At the DD-PBE0 level, F_O in amorphous In-Ga-Zn-O (In:Ga:Zn = 1:1:2) (at an O site originally bonded to Ga at 1.90 Å, Zn at 2.08 Å, In at 2.09 Å, Zn at 2.25 Å, Fermi level at the conduction band minimum, against ½F2 and ½O2) (remark: a learned potential made the glass; not checked against measurements; one site in one model; includes a lasting rearrangement of the glass) shows a formation energy in charge state +1 of -0.10 eV.